Computed values

1. ScAu8Ga2 (001) (P-1), 14.8 Å thick: hybrid DFT (HSE06) theoretical band gap 0.00 eV
2. Cu2MoWO7 (P-1): CAM-B3LYP theoretical band gap 3.89 eV
3. HfSn2Se6 (P-31m): HSE12s theoretical band gap 1.00 eV
4. ScZrRu2 (Fm-3m): DFT (r2SCAN) theoretical band gap 0.00 eV